{"formula": "B(OMe)3 adsorbed on bare Cu(111)", "case": "coverage 1.14 per nm², intact", "xc": "r²SCAN+rVV10", "substrate deformation energy E_def,sub [eV]": 0.01, "E(adsorbate in adsorbed geometry) − E(relaxed free adsorbate) [eV]": 0.04, "interaction term of the adsorption energy, with adsorbate and surface in their deformed geometries [eV]": -0.81, "nonlocal vdW term of the adsorption energy [eV]": -0.51}
{"formula": "short-circuited NiAl/BaTiO3/NiAl (001) heterostructure with Ni-terminated NiAl and with BaTiO3 in the tetragonal P4mm phase", "case": "17 cation planes thick, ending in TiO2, CsCl-type NiAl strained to fit the film, abrupt single-domain model", "xc": "LDA on r²SCAN+rVV10 geometries", "remark": "the same calculation in r2SCAN+rVV10 missed its lab check; carriers spilled into the film in r2SCAN+rVV10, so barriers and fields reflect a pinned band edge, not the interface; includes any change in the interface's bonding", "change in electron Schottky barrier height on polarization reversal (P away from minus toward the electrode) [eV]": 0.30}